First-principles data

formula, system, functional, remark, work function [eV]
Nb₂PdSe₆, sheet, DFT-PBEsol, -, 5.22
NbSTe, sheet, DFT-PBEsol, doubtful, 5.01
PtTe, sheet, r²SCAN+rVV10, -, 4.77
WVS₂Se₂, "sheet, uniaxially strained in-plane by +2%, normal to a shortest lattice vector", DFT-PBEsol, doubtful, 5.78
SnSTe, sheet, DFT-PBE, doubtful, 5.60
TiSe2, sheet, hybrid DFT (HSE06), doubtful: this k-mesh is coarse for a metal, 5.14
FeRhO4, sheet, DFT-PBEsol, -, 7.04
Sn₂Zr₂SSe₇, "sheet, uniaxially strained in-plane by +1.2%, normal to a shortest lattice vector", WC, -, 5.88
Sn₂S₃Se, "sheet, lattice fixed to that of Mo₂S₃Se", DFT-PBEsol, doubtful, 5.28
NbSSe, "sheet, lattice fixed to that of MoSSe", DFT-PBE, doubtful, 5.37
TiSiTe, "sheet, on the lattice of ZrSiTe", DFT (r2SCAN), -, 5.00
MoTiTe₄, "sheet, uniaxial ε = +1% along the shortest lattice translation", rev-vdW-DF2, doubtful, 5.10
Tl3Ga3Se2STe3, sheet, PW91, doubtful, 4.66
HfTe₃, sheet, DFT (r2SCAN), "doubtful: the k-mesh, or the interpolation on it, may be too coarse", 5.27
GaSbTe₃, sheet, DFT-PBEsol, -, 4.96
Ni₂AsI, sheet, PW91, doubtful, 4.95
SbVTe4, sheet, DFT-PBEsol, -, 5.00
NiOCl, sheet, DFT-PBEsol, -, 5.82
TaNbS2Te2, sheet, DFT-PBEsol, doubtful, 4.93
TaNbO4, sheet, DFT-PBEsol, -, 6.92
VNbS4, "sheet, -2% uniaxial strain along a shortest lattice vector", DFT-PBE, -, 5.95
GaAgSSe, "sheet, lattice fixed to that of InGaSSe", PBE+D4, doubtful, 5.28
ZrHfAs₂Br₂, sheet, DFT-PBE, -, 4.87
Nb₂TaTe₆, sheet, DFT-PBE, -, 4.65
GeSe₂, sheet, DFT-PBEsol, -, 5.56
GaIn₂Se₄, "sheet, +1.5% in-plane biaxial strain", RPBE, doubtful, 3.97
GaAlNa₂Se₂Te₂, sheet, DFT-PBEsol, -, 3.85
TiVO4, "sheet, -1.5% uniaxial strain in its plane, at right angles to a shortest lattice vector", DFT-PBEsol, -, 6.25
ZrVS₂Se₂, sheet, WC, doubtful, 5.43
CuCl₂, "sheet, ΔL/L_0 = +3% along the in-plane direction orthogonal to a shortest lattice vector, other dimensions clamped", DFT-PBE, -, 6.46
WNbSe4, sheet, DFT (r2SCAN), -, 5.65
SnSeTe, sheet, DFT (LDA), doubtful, 5.67